{"compound": "TiTaNbN3", "space_group": "P3m1", "method": "DFT-r2SCAN", "mean density of states in a window of roughly ±0.2 eV centred on EF [states/eV per atom]": 0.401}
{"compound": "SnS2 (tin disulfide)", "system": "two-dimensional (2D) nanosheet", "method": "DFT (LDA)", "EA [eV]": 5.4}
{"compound": "PHF2", "space_group": "P212121", "system": "-0.75% biaxial strain in the (001) plane", "method": "rev-vdW-DF2", "calculated band gap [eV]": 3.3}
{"compound": "LaYAl2O6", "space_group": "Imm2", "method": "DFT-PBEsol", "remark": "doubtful: it includes the strain energy of another functional's geometry", "formation energy from the elements [eV/atom]": -3.5}
{"compound": "CuPt-ordered In0.5Al0.5P", "space_group": "R3m", "system": "-4.5% biaxial strain in the (0001) plane", "method": "DFT-PBE", "remark": "without LO-TO splitting", "maximum zone-center phonon frequency (no LO-TO splitting) [cm^-1]": 430}
{"compound": "TiPtSTe3", "system": "sheet, +0.75% biaxial strain in its plane", "method": "DFT-PBEsol", "calculated band gap [eV]": 0.0}
{"compound": "Hf2Si3C3Sn2", "space_group": "R3m", "method": "DFT (LDA)", "mean density of states in a window of roughly ±0.2 eV centred on EF [states/eV per atom]": 0.320}
{"compound": "Cs2TlBiF6", "space_group": "Fm-3m", "method": "PW91", "remark": "doubtful: it includes the strain energy of another functional's geometry", "formation energy from the elements [eV/atom]": -2.6}